1. (1 0 0) silver aluminum sulfide surface (space group Pna21), 9.9 Å thick layer: PET-OMat-S (machine-learned potential) E_surf 0.4 J m-2